NbW3Si8 (Cmmm, no. 65) (-1% strain applied along the [010] axis) was studied in PBEsol, where its density of states within about 0.4 eV of the Fermi level equals 0.233 states/eV per atom, its energy relative to the unstrained cell equals 2.109 meV/atom and its uniaxial stress, positive in tension equals -4.856 GPa.

Within vdW-DF-C09, WSnS3Te (P21/m, no. 11) is found to have a density of states within about 0.4 eV of the Fermi level of 0.371 states/eV per atom.

Within revTPSS, BaLa2Cu2O6 (I4/mmm, no. 139) is found to have a density of states within about 0.4 eV of the Fermi level of 0.176 states/eV per atom.

Within PBE, Pt8GeSi7 (Pm, no. 6) (-3% strain applied along the [001] axis) is found to have a density of states within about 0.4 eV of the Fermi level of 0.254 states/eV per atom.

Within optB88-vdW, monoclinic Nb6C5 (C2/m, no. 12) (+1.2% (001) biaxial strain) is found to have a density of states within about 0.4 eV of the Fermi level of 0.349 states/eV per atom.

HfWO4 (Pc, no. 7) was studied in PBE, where its density of states within about 0.4 eV of the Fermi level equals 0.366 states/eV per atom.

Within AM05, Co6HfZr2Si6 (C2/m, no. 12) (+1.6% (001) biaxial strain) is found to have a density of states within about 0.4 eV of the Fermi level of 0.626 states/eV per atom.

SnMoSe4 (P-3m1, no. 164) (at a pressure of 2 GPa) was studied in PBE+D3(BJ), where its density of states within about 0.4 eV of the Fermi level equals 0.284 states/eV per atom.

Ge6SiC5 (Cm, no. 8) (at a pressure of 4 GPa) was studied in PBEsol, where its density of states within about 0.4 eV of the Fermi level equals 0.199 states/eV per atom.

Within r2SCAN, InGa5N5Sb (P3m1) is found to have a density of states within about 0.4 eV of the Fermi level of 0.095 states/eV per atom.

Within PBE, HfTa2Nb3C6 (Cm, no. 8) (+1.5% (100) biaxial strain) is found to have a density of states within about 0.4 eV of the Fermi level of 0.324 states/eV per atom.

Within rev-vdW-DF2, ZnCdPbO3 (P4mm, no. 99) is found to have a density of states within about 0.4 eV of the Fermi level of 0.072 states/eV per atom.